First-principles data

Compound  Case  Functional  Remark  Result
amorphous Ga-Zn oxide (Ga:Zn = 1:1)  O atom (neighbours Ga at 1.90 Å (which has 4 O), Ga at 1.97 Å (5 O), Zn at 2.01 Å (4 O), Zn at 2.12 Å (5 O)), defect-free, quenched sample 2, rearranged to a lower form, 1 eV broadening, energy scale calibrated to ZnO's measured peak  LAK with a full core hole on r2SCAN geometries  not checked against measurements; a learned potential made the glass  O K-edge absorption cross section at the 1st of 3 peaks 1.27 Mb; X-ray absorption cross-section σ at the 2nd of 3 O K-edge peaks 1.02 Mb; σ$_{abs}$ at the 3rd of 3 O K-edge peaks 0.40 Mb
oxidation of the Ge–Ge bond in the germanium cluster model Ge(GeH$_{3}$)$_{3}$–GeH$_{3}$ by ClO⁻ in aqueous solution  concerted oxidation with 3 additional explicit waters, etchant concentration 1 mol L⁻¹  r2SCAN-D4/SMD//B3LYP-D4  this method missed its lab check; the change with temperature is unreliable; only the oxidant's O transfer was searched, and its Cl transfer may be much faster; ωB97M-V's barriers for Ge and SiGe are far above those from measured etch rates  common logarithm of the transition-state theory (TST) rate per bond per second in 1 molar etchant at 80 °C 0.0